First-principles data

(100) Ni2RhFe surface (space group I4/mmm, No. 139), 7.1 Å thick film | HSE06 | D(E) averaged from about 0.2 eV below to about 0.2 eV above E_F 0.286 states/eV per atom | spin polarization near E_F -23.57 % | maximum local spin moment 3.534 μ_B
(100) TcSrO3 surface (space group C2/m, No. 12), 6.1 Å thick film | LDA | ionisation energy 3.20 eV